Simulation summary

Compound  Space group  Functional  Result
Sn3SbAs4  Cmmm  DFT (r2SCAN)  interband ε2 (3 eV) 9.7; interband ε2 (5 eV) 1.7
SrY2Se3  P-3m1  r2SCAN+rVV10  interband ε2 (0.5 eV) 12; interband ε2 (0.75 eV) 3.3; interband ε2 (1 eV) 25; interband ε2 (1.25 eV) 18; interband ε2 (1.5 eV) 7.6; interband ε2 (2 eV) 2.5
SrMg4Au2  P42/mnm  DFT (r2SCAN)  interband ε2 (3 eV) 5.4; interband ε2 (5 eV) 2.7
InCu2Sr2  C2/c  DFT (r2SCAN)  interband ε2 (3 eV) 5.4; interband ε2 (5 eV) 4.2